First-principles data

| Compound | System | Functional | Remark | Result |
|---|---|---|---|---|
| hydrogen-passivated Si(111) surface with one H per outermost Si atom | surface Si atom (bonded to H and 3 Si; 0.9 Å below the adsorbate-free surface's top heavy atom) beside reacted Cl2 (split into 2 × Cl (on Si)), coverage 0.87 per nm² | r2SCAN ΔSCF on r2SCAN+rVV10 geometries | other products may be lower | Si 2p3/2 BE (vs. E_vac of the adsorbate-free surface, one-point calibration to experiment) 104.06 eV; silicon 2p3/2 core-electron binding energy shift (ΔCEBE) from the same level in the substrate 0.07 eV; Si 2p3/2 CLS in the initial-state approximation, relative to the substrate peak -0.12 eV; Si 2p3/2 XPS shift due to final-state effects, measured from the substrate's own peak 0.19 eV |
| dehydrated a-SiO2 surface carrying free OH groups (1.4 per nm²) alongside strained, exposed Si atoms | surface Si atom (bonded to 3 O, and to C of the adsorbate; 1.3 Å below the adsorbate-free surface's top heavy atom) beside reacted CF2 (inserted into a surface Si-O bond), coverage 0.69 per nm² | r2SCAN ΔSCF on r2SCAN+rVV10 geometries | its lab check passed, but had no case like this; one small patch, and a learned potential made the glass; the surface is metastable, as it has a lower form; other products may be lower | Si 2p3/2 BE (vs. E_vac of the adsorbate-free surface, one-point calibration to experiment) 108.81 eV; silicon 2p3/2 core-electron binding energy shift (ΔCEBE) from the same level in the substrate 0.00 eV; Si 2p3/2 CLS in the initial-state approximation, relative to the substrate peak 0.15 eV; Si 2p3/2 XPS shift due to final-state effects, measured from the substrate's own peak -0.15 eV |
| Si-terminated bare CoSi2(111) surface (outermost trilayer Si-Co-Si) | surface Si atom (bonded to 3 Co and Si, and to N of the adsorbate; 0.3 Å above the adsorbate-free surface's top heavy atom; one of 2 alike) beside reacted Ta(NMe2)5 (split into C8H24N4Ta (on Co and Si) and C2H6N (on Si)), coverage 0.91 per nm² | PBEsol ΔSCF on r2SCAN+rVV10 geometries | its lab check passed, but had no case like this; other products may be lower | Si 2p3/2 binding energy (referenced to the Fermi level, calibrated to one measured line) 99.63 eV; silicon 2p3/2 core-electron binding energy shift (ΔCEBE) from the same level in the substrate 0.05 eV |
| clean (010)-oriented NiSi surface (Pnma convention, b shorter than a and c) | surface Si atom (bonded to 4 Ni and Si, and to B of the adsorbate; 0.2 Å above the adsorbate-free surface's top heavy atom) beside intact adsorbed BCl3, coverage 0.89 per nm² | RPBE ΔSCF on r2SCAN+rVV10 geometries | its lab check passed, but had no case like this; the thin slab distorts; the surface is metastable, as it has a lower form; at best metastable, as a reacted form is lower | Si 2p3/2 binding energy (referenced to the Fermi level, calibrated to one measured line) 99.12 eV; silicon 2p3/2 core-electron binding energy shift (ΔCEBE) from the same level in the substrate -0.56 eV |